formula	space group	case	functional	remark	result
Pd₅SiZn₂(100) surface	Pbam	10.7 Å film	r2SCAN	-	calculated band gap 0.00 eV
IrPtTe₆	R3̄	Ir-site Fe, 1 in 4	r²SCAN+rVV10	-	N(E) within ~0.4 eV of E_F 0.411 states/eV per atom
Cd₁₅Mg₆Sb₂Te₁₉	P1	far pair	r2SCAN	doubtful	defect–defect interaction energy (negative if attractive) 0.505 eV
F₈MgNi₃	R3̄m	-	r²SCAN+rVV10	-	E_f -2.59 eV atom⁻¹
As₂B₄PSb	Cm	As-site S (site 1 of 2), 1 in 12	PET-OMAD-S (machine-learned potential)	-	substitutional energy 0.50 eV
FeSeS	P213	(001) surface, 8.3 Å film	HSE12	-	IP 6.25 eV
FeSi-type ruthenium monosilicide	P2₁3	Si-site Ni, 1 in 16	PET-OMat-S+D3(BJ) (machine-learned potential)	-	substitutional energy 2.39 eV
Al₅As₄N	Cm	neutral As-on-Al antisite (site 2 of 5), 50-atom cell	LDA	-	calculated largest eigenvalue gap in the neighborhood of the Fermi level 0.207 eV